Simulation summary

We ran DFT (r2SCAN) on the O_i–Cl_C center in 4H-SiC (4H, q = +1, C site (4 × Si at 1.89 Å)) (remark: such values missed their lab check) and found that its mean C 1s BE shift vs. defect-free bulk in the initial-state approximation (4 atoms 3.0 Å from the defect centre, lower-valued of 2 groups at this distance) is 0.02 eV, its C 1s BE shift vs. defect-free bulk in the initial-state approximation (single atom 3.0 Å from the defect centre, higher-valued of 2 environments at this distance) is 0.73 eV, its initial-state ΔEB(C 1s), defective minus perfect crystal, for a single atom 3.1 Å from the defect centre (lower signed value of 2 site types there) is 0.74 eV, its C 1s BE shift vs. defect-free bulk in the initial-state approximation (single atom 3.1 Å from the defect centre, higher-valued of 2 environments at this distance) is 0.81 eV, its initial-state EB(defective) − EB(pristine) for C 1s, averaged over 4 atoms 3.5 Å from the defect center is 0.43 eV and its initial-state C 1s core-level binding energy shift relative to the pristine crystal for an atom 5.2 Å from the defect center is 0.83 eV.

When an In atom (bonded to 5 O at 2.05 to 2.24 Å) (the lower in coupling of 2 such) in amorphous InGaZnO4 with a low mass density of 4.75 g cm⁻³ (non-defective cell, melt-quench realization 3) is calculated with HSE06 on r2SCAN geometries (remark: such values missed their lab check, which had only other elements; a learned potential made the glass), the QCC C_Q for In-115 is -224 MHz.

We ran HSE06 ΔSCF on r2SCAN+rVV10 geometries on a surface Al atom (bonded to 5 O, and to O of the adsorbate; 3.4 Å below the adsorbate-free surface's top heavy atom) beside intact adsorbed H2O on amorphous Al2O3 surface at a coverage of 7.2 OH per nm² (adsorbate coverage of 0.90 per nm²) (remark: one small patch, and a learned potential made the glass; the surface is metastable, as it has a lower form) and found that its XPS chemical shift of Al 2p3/2 from the substrate component is 0.09 eV.

We ran r2SCAN + T-matrix and Boltzmann transport on boron on the zinc site in cubic ZnSe ([defect] = 1×10²⁰ cm⁻³, q = +1, ignoring scattering from mobile carriers) (remark: this method missed its lab check on dopants that give free carriers) and found that its average phonon-defect scattering rate at 0.5 THz due to the mass difference only is 0.012 ns⁻¹, its average phonon-defect scattering rate at 1 THz due to the mass difference only is 0.23 ns⁻¹, its average phonon-defect scattering rate at 1.5 THz due to the mass difference only is 1.6 ns⁻¹, its average phonon-defect scattering rate at 2 THz due to the mass difference only is 8.9 ns⁻¹ and its average phonon-defect scattering rate at 3 THz due to the mass difference only is 47 ns⁻¹.

When the etch step (*N)2(*NH)SiF + HCl(g) → (*N)2SiClF···*NH2 (HCl adding across the Si-N back bond (to *NH)) on F/NH-terminated β-Si3N4(0001) (6.0 F/nm², 6.0 NH/nm²) (cell area 1.50 nm²) is calculated with r2SCAN+rVV10 (remark: not checked against measurements), the initial-state adsorption energy Ead (negative for binding) is -0.27 eV and the reaction energy from separated reactants to product is 0.75 eV.

When the reaction H2* → 2 H* on Ir(111) precovered with 9.7 O per nm² (1.03 nm² cell) is calculated with RPBE//rev-vdW-DF2 (remark: not checked against measurements; the layer rearranges into a higher form than its reference, and a lower one may exist; the search may have missed a lower arrangement of the layer), the reaction energy with each species adsorbed separately is 0.24 eV.

When the reaction MoH2Cp2* + O* → MoH2(cyclo[CCHCHCHCH])(Cp)* + OH* on Mo(110) precovered with 6.8 O per nm² (supercell area of 1.75 nm²) is calculated with optB88-vdW//rev-vdW-DF2 (remark: the same calculation in rev-vdW-DF2 missed its lab check on clean surfaces' barriers), the change in transition-state energy from the clean surface, with both energies relative to the gas is 1.08 eV.

We ran DFT (r2SCAN) on one F atom replacing one O atom in amorphous In-Ga-Zn oxide (In:Ga:Zn atomic ratio 5:1:3) (fourfold-coordinated O site, originally 1.92 Å from Ga, 2.14 Å from Zn, 2.26 and 2.28 Å from two In) (remark: a learned potential made the glass; not checked against measurements; one site in one model) and found that its reaction energy ΔE for V_O (charge 0) + ½F2 → filled site (charge +1) with EF at the conduction band minimum (negative if favourable) is -5.27 eV and its reaction energy ΔE for V_O (charge +2) + ½F2 → filled site (charge +1) with EF at the conduction band minimum (negative if favourable) is -4.53 eV.

When a surface Ru atom (bonded to O and 9 Ru, and to Cl of the adsorbate; 1.1 Å below the adsorbate-free surface's top heavy atom) beside intact adsorbed TiCl4 on Ru(0001), with a quarter layer of O in hcp hollows (2×2) (coverage 0.99 per nm²) is calculated with r2SCAN+rVV10 (remark: partly dissociated, with a bond stretched by over 18%; at best metastable, as a reacted form is lower; a bond of the surface opens), the Ru–O bond length is 2.02 Å, the length of the shortest ruthenium–ruthenium bond is 2.55 Å, the maximum bond distance r_max(Ru–Ru) is 2.87 Å and the distance from surface Ru to the bonded Cl atom of the adsorbate is 2.70 Å.

We ran r2SCAN+rVV10 on an unsupported 6-cation-layer (010) slab cleaved from ferroelectric o-HfO2 (Pca21) (polarization along c, NH substituted for O on both surfaces, 2 per surface per 26 Å² cell) (remark: not checked against measurements) and found that its ⟨dM–O⟩ for surface μ_3-O is 2.11 Å, its average Bader charge of 3-fold coordinated surface O is -1.34 e, its ⟨dM–O⟩ for surface μ_4-O is 2.18 Å and its average Bader charge of 4-fold coordinated surface O is -1.32 e.

When the gas-phase reaction OCHNCO → NHCO + CO is calculated with transition-state theory on ωB97M(2)//PBE0-D3(BJ) with Lindemann falloff (remark: the same calculation in ωB97M-V missed its lab check on main-group rates), the log10(k_uni/s⁻¹) at 300 °C, 100 Pa N2 buffer gas is -7.0.

We ran rev-vdW-DF2 on r2SCAN+rVV10 geometries on one Ne atom in low-density SiO2 glass (guest in the most stable position of one cell, its centre 3.08 Å from the nearest atom of the empty glass, nearest guest–host pair Ne–O at 3.08 Å) (remark: not checked against measurements; the glass is a bond-switching model) and found that its energy of solution from the gas phase (negative if energetically favourable) is -0.09 eV.

We ran r2SCAN+rVV10 on the reaction In(CH3)2* + F* → In vacancy + InF(CH3)2(g) at a top In atom (originally bonded to 6 F) on InF3 (01-12) surface (1.17 nm² supercell) (remark: not checked against measurements; a state may be metastable) and found that its desorption energy (E_des) of the etch product is 2.92 eV.

We ran hybrid DFT (HSE06) on a silicon vacancy close to the Si(110)/SiO2 interface (at a depth of 2.9 Å in the Si from interface 1, site bound to 4 Si, Fermi energy at the Si valence band edge, Si as reference state) (remark: one site in one model; not checked against measurements) and found that its E_f (q = 0) is 3.77 eV and its E_f (q = -1) is 4.45 eV.

We ran a collision-limit estimate on r2SCAN-D4//PBE0-D3(BJ) on the gas-phase reaction HfCp(OEt)3 → HfCp(OEt)2 + OEt (remark: not checked against measurements) and found that its upper-bound log10 k(p→∞) at 200 °C, with k in s⁻¹ is -28.8, its upper-bound log10 k(p→∞) at 300 °C, with k in s⁻¹ is -20.2 and its upper-bound log10 k(p→∞) at 400 °C, with k in s⁻¹ is -14.2.

When a Ga atom (neighbours O at 1.83, 1.84 and 1.86 Å; nearest metal In at 3.04 Å; 1.63 Å from the defect) with the most spin in its sphere at an O vacancy (charge +1; the missing O was bonded to 2 Ga and 1 Zn; nearest metals Ga at 1.6 Å, Ga at 1.9 Å, Zn at 2.1 Å, Zn at 3.0 Å and In at 3.2 Å) in amorphous In-Ga-Zn oxide (In:Ga:Zn = 2:1:2) is calculated with DFT (r2SCAN) (remark: not checked against measurements; a learned potential made the glass; this method's Ga and In couplings were 30 to 70% too small in two measured radicals; the isotropic part lacks core polarization; this form is never the stable one in HSE06), the isotropic hyperfine parameter for ⁶⁹Ga is 960 MHz, the ⁶⁹Ga hyperfine tensor principal component with the smallest absolute value is 905 MHz, the intermediate-magnitude ⁶⁹Ga A-tensor principal component is 909 MHz and the principal value of A(⁶⁹Ga) with the largest magnitude is 1065 MHz.